{"compound": "LiLaO₃", "space_group": "P2₁/c, No. 14", "method": "r2SCAN", "self-trapping energy EST of a hole [eV]": 1.02, "position of the hole polaron level relative to the valence band edge [eV]": 2.31}
{"compound": "Hf₂Ag₅F₁₃", "space_group": "P1, No. 1", "method": "r2SCAN+rVV10", "formation energy from the elements [eV/atom]": -2.62}
{"compound": "Zr₂₀ThLu₆C₂₆", "space_group": "Fm3̄m, No. 225", "method": "r2SCAN", "formation energy from the elements [eV/atom]": -0.82}
{"compound": "Ti₂HfPdS₆ (0001)", "space_group": "P312, No. 149", "method": "r2SCAN", "E_surf [J m-2]": 0.32}
{"compound": "TlW₆Ta₁₃", "space_group": "P4/nmm, No. 129", "method": "r2SCAN+rVV10", "atomic volume [Å³ per atom]": 17.6}
{"compound": "BiLa₃S₃", "space_group": "P2₁3, No. 198", "method": "G₀W₀@r2SCAN (with r2SCAN's spin-orbit coupling added)", "computed Eg^dir (G0W0+SOC) [eV]": 1.39, "computed energy difference between the lowest direct and fundamental quasiparticle gaps (G₀W₀ including spin–orbit coupling) [eV]": 0.01}
{"compound": "Ir₈CuBa₇F₄₈", "space_group": "P1, No. 1", "method": "r2SCAN", "formation energy from the elements [eV/atom]": -2.58}
{"compound": "Ta₄FeMgO₁₂", "space_group": "Cmmm, No. 65", "method": "r2SCAN", "oxygen evolution overpotential η [V]": 0.57, "free energy change from *OH to *O [eV]": 1.74, "Gibbs free energy of OH adsorption [eV]": 0.30}
{"compound": "Al₁₄Mg₃O₂₄", "space_group": "Cm, No. 8", "method": "r2SCAN", "G [GPa]": 111, "elastic modulus (E) [GPa]": 281}
{"compound": "Rb2ZnSiH6", "space_group": "P63mc", "method": "r2SCAN", "formation energy from the elements [eV/atom]": -0.19}
{"compound": "SnHgK₂S₄", "space_group": "I4̄2m, No. 121", "system": "compare: mixture", "method": "RPBE", "GGA-RPBE atomic volume [Å³ per atom]": 29.65, "energy of formation E_f at the RPBE level [eV/atom]": -0.652}
{"compound": "Rb3SnBr6", "space_group": "R-3", "method": "HSE06", "computed smallest valence-to-conduction band separation at the same k-point [eV]": 1.28, "computed Eg (with SOC) [eV]": 1.06}
{"compound": "NbCr₂O₃ (111)", "space_group": "P4/mmm, No. 123", "method": "r2SCAN", "vacuum work function [eV]": 4.16}
{"compound": "CdPbK₂Se₄", "space_group": "I4̄2m, No. 121", "method": "r2SCAN+rVV10", "atomic volume [Å³ per atom]": 28.3}
{"compound": "Hf2ZrTi2Os5Ir5Al5", "space_group": "C2", "system": "pair: Ir Os", "method": "a learned potential, in random cells that it relaxed and DFT didn't", "ordering energy from a machine-learning potential, with cells relaxed by the potential rather than by DFT [meV atom⁻¹]": 6}
{"compound": "ReMoWTa", "space_group": "F4̄3m, No. 216", "method": "r2SCAN", "ρ [g cm⁻³]": 16.86, "energy above the convex hull of competing phases [meV atom⁻¹]": 142, "cohesive energy [eV/atom]": 7.39, "density of states at the Fermi energy [per eV per atom]": 0.63}